Q: What does r2SCAN give for W3C2 in P31m?
A: The formation energy is 0.04 eV per atom.

Q: What does r2SCAN give for Sr3Cu3Mn2O4S3 in P2, #3?
A: The calculated electronic band gap is 0.00 eV.